DFT results

| Formula | Symmetry | Functional | Result |
|---|---|---|---|
| tetragonal Ti2Co2IrPtZn2 | P-4m2, no. 115 | r²SCAN | modulus of the iridium nuclear quadrupole coupling e²Qq/h 32.2 MHz; highest NQR transition frequency for Ir 16.1 MHz |
| tetragonal Pd-Au-Zn compound Pd4AuZn3 | P4/mmm, no. 123 | r²SCAN | modulus of the gold nuclear quadrupole coupling e²Qq/h 128 MHz; highest NQR transition frequency for Au 64.1 MHz |
| tetragonal Ti-Ta-Pt compound TiTaPt6 | P4/mmm, no. 123 | r²SCAN | modulus of the tantalum nuclear quadrupole coupling e²Qq/h 44.9 MHz; highest NQR transition frequency for Ta 9.62 MHz |
| trigonal Ca-Au-Zn-In compound CaAu2Zn2In | P-3m1, no. 164 | r²SCAN | modulus of the gold nuclear quadrupole coupling e²Qq/h 251 MHz; highest NQR transition frequency for Au 126 MHz |